crystal & symmetry & theory & result \\
\hline
ScCoZn$_{2}$ & Cmcm & DFT-r2SCAN & plasma frequency 2.99 eV; rms Fermi velocity 3.30 ×10⁵ m/s; resistivity times mean free path 19.6 ×10⁻¹⁶ Ω m²; lowest plasma frequency 2.80 eV; highest plasma frequency 3.17 eV; resistivity times mean free path along best axis 18.0 ×10⁻¹⁶ Ω m² \\
C$_{8}$H$_{8}$Cl$_{2}$CoN$_{4}$ & I4$_{1}$22 & r2SCAN+rVV10 & mean Bader basin volume (Co) 9.7 Å³; mean Bader basin volume (C) 10.0 Å³; mean Bader basin volume (N) 13.1 Å³; mean Bader basin volume (H) 5.5 Å³; mean Bader basin volume (Cl) 32.5 Å³ \\
C$_{20}$H$_{28}$Br$_{2}$N$_{8}$ & P$\bar{1}$ & r2SCAN+rVV10 & electron density of states mass 2.7 m_e; effective density of conduction states at 300 K 1.1e+20 per cm³; distance to the next conduction band 0.75 eV; hole mass 3.8 m_e; hole density of states mass 4.9 m_e; effective density of valence states at 300 K 2.7e+20 per cm³ \\
Bi$_{2}$AlSe$_{2}$BrCl$_{4}$ & P$\bar{1}$ & r2SCAN+rVV10 & shear modulus 13.2 GPa; Young's modulus 33.4 GPa; Poisson ratio 0.27; density 4.94 g/cm³; hydrostatic bulk modulus 23.0 GPa; universal anisotropy index 1.2 \\